Calculated properties

compound, symmetry, system, theory, remark, result, experiment
orthorhombic LaRhO₃, No. 62, -, DFT-LDA, -, unit-cell parameter a 5.712 Å; unit-cell parameter b 7.778 Å; c lattice constant 5.384 Å; density 8.048 g cm⁻³; mean distance to the closest neighbouring atom 2.088 Å; minimum interatomic distance 2.018 Å, "a = 3.94 Å (perovskite, only a listed, on the paper's own axes), density = 7.866 g/cm³ (perovskite, from unit-cell volume)"
rhombohedral BiSbSTe₂, No. 160, "2D slab, layer count 3", PBE+D3(BJ), -, cleaving energy 0.60 J/m2, -
monoclinic RuCoAl₂(100) surface, No. 4, 9.3-Å-thick slab, PET-OMat-S (machine-learned potential), -, surface energy γ 2.47 J/m2, -
rhombohedral Ti₂CN(112̄0) surface, No. 166, 7.5-Å-thick slab, DFT-LDA, -, mean distance to the closest neighbouring atom 2.020 Å; slab thickness between the outermost nuclei 6.032 Å; minimum interatomic distance 1.957 Å, -
akimotoite (MgSiO₃), -, -, DFT (r2SCAN), -, theoretical band gap 7.39 eV, "MgSiO3 (enstatite, Pbca): band gap = 8.8 eV (300 K, normal-incidence specular reflectance)"
monoclinic HfSn₂SSe₅, No. 8, "2D slab, layer count 2", DFT-LDA, -, CBM depth below vacuum 5.77 eV, -
tetragonal Ni₄CuAl₅, No. 83, "neutral antisite Al on the Ni sublattice (AlNi), 30-atom supercell", DFT (r2SCAN), -, mean radial shift ⟨Δr⟩ of the defect's first neighbours (negative if inward) 0.117 Å; maximum atomic displacement in the host lattice 0.126 Å, -
tetragonal Rb₂BrI(110) surface, No. 123, 10.6-Å-thick slab, HSE06@PBE, -, CBM depth below vacuum 1.39 eV, -
Cu2SeS3, Pm, -, PET-OMAD-S (machine-learned potential), -, bulk modulus B0 87 GPa, -
SrF2, Pnma, "(010) surface, 7.5 Å film", DFT-LDA, -, VBM depth below vacuum 7.65 eV, "SrF2 (Fm-3m): ionisation energy = 10.96 eV (printed as work function, Fermi energy plus half the gap)"
RuPt, Pmn21, "(100) surface, 4.1 Å film", DFT (PBEsol), -, average DOS within approximately ±0.2 eV of the Fermi level 1.771 states/eV per atom, -
TiNiSi4, R-3m, "(11-20) surface, 3.6 Å film", DFT (PBE), doubtful: it includes the strain energy of another functional's geometry, surface energy γ 1.50 J/m2, -
monoclinic HfNbS₄, No. 10, -, PBE+D3(BJ), -, average spacing between adjacent layers 5.725 Å, -
TiAl2, Cmmm, "neutral Ti vacancy, 36-atom cell", DFT-LDA, -, average DOS within approximately ±0.4 eV of the Fermi level 0.517 states/eV per atom, -
cubic CdO(001) surface, No. 225, 4.7-Å-thick slab, WC, -, average DOS within approximately ±0.2 eV of the Fermi level 0.117 states/eV per atom, -
CoCrSi2, P21, "(001) surface, 13.6 Å film", DFT (PBEsol), -, theoretical band gap 0.00 eV, -
rhombohedral MgZnSi₂O₆, No. 146, -, DFT (PBEsol), -, density 4.493 g cm⁻³; mean distance to the closest neighbouring atom 1.818 Å; unit-cell parameter a 4.755 Å; c lattice constant 13.70 Å; mean Si–neighbor distance (6 nearest neighbors) 1.801 Å, -
zinc-blende AlP(110) surface, No. 216, 15.6-Å-thick slab, DFT (PBE), -, "theoretical direct gap Eg,dir 1.672 eV", "bulk AlP (zincblende, F-43m): smallest direct gap = 3.62 eV (298 K)"
trigonal Ge₂Si, No. 156, "neutral vacant Si site (VSi) (site 2 of 2), in-plane biaxial strain of +4.5%, (0001) orientation (pseudocubic {111}), 24-atom simulation cell, Ge-rich growth conditions", DFT (PBEsol), -, defect formation energy 2.43 eV, -
YNi2Si2, I4/mmm, "Cu substituting for Ni, 25% Cu", DFT (PBE), -, unit-cell parameter a 3.976 Å; c lattice constant 9.648 Å; avg. dopant–NN distance (4 neighbors) 2.365 Å; relative change in volume per atom 1.276 %, -
cubic Ag2O, Pn-3m, "(111) surface, 5.4 Å film", PBE+D3(BJ), -, VBM depth below vacuum 5.30 eV, -
TaCoSb, F-43m, "neutral Sb vacancy, 24-atom cell", DFT (PBE), -, mean radial shift ⟨Δr⟩ of the defect's first neighbours (negative if inward) 0.055 Å; maximum atomic displacement in the host lattice 0.224 Å, -
tetragonal Ge₂ZrTiO₈, No. 82, -, DFT (PBEsol), doubtful, conduction-band effective mass 6.39 m_0, -
trigonal Sc₂InN₃, No. 164, "Cd replacing In (CdIn), substitution level 1/6", SevenNet-l3i5 (machine-learned potential), -, substitution energy 0.83 eV, -
rhombohedral SnBiSbTe₄, No. 160, "2D slab, layer count 2", r2SCAN+rVV10, -, "theoretical direct gap Eg,dir 0.564 eV", -
Fe₂Co₅, -, "(100) thin film, ~8 Å slab cut parallel to the {310} planes of the cubic parent structure", DFT (PBE), -, work function 4.28 eV, -
Ge3Sn, P3m1, "(11-20) surface, 6.2 Å film, hydrogen-capped", DFT (r2SCAN), -, surface energy γ relative to the bulk crystal and gas-phase H₂ 0.321 J/m2, -
rhombohedral LiSbTe₂, No. 166, "neutral antisite Sb on the Te sublattice (SbTe), (0001) biaxial strain ε = -1% (indexed on the ordered crystal's axes), 28 atoms per cell", revPBE+D3(BJ), -, theoretical largest spacing between adjacent energy levels near the Fermi level 0.777 eV; theoretical energy gap between occupied and unoccupied states 0.000 eV, -
3R-MoS₂, No. 160, "2D slab, layer count 5", non-SCC DFTB+LJ (tight binding), -, harmonic mean of the directional hole effective masses 0.574 m_0, -
rhombohedral BiSbSe₃, No. 160, "2D slab, layer count 2", rev-vdW-DF2, doubtful, VBM depth below vacuum 5.60 eV, -
tetragonal Co₂ZrSi₂(100) surface, No. 139, 3.7-Å-thick slab, DFT (PBEsol), -, average DOS within approximately ±0.2 eV of the Fermi level 0.923 states/eV per atom, -
Pt2GeSi, Pmma, "(100) surface, 4.9 Å film", DFT (r2SCAN), -, average DOS within approximately ±0.2 eV of the Fermi level 0.163 states/eV per atom, -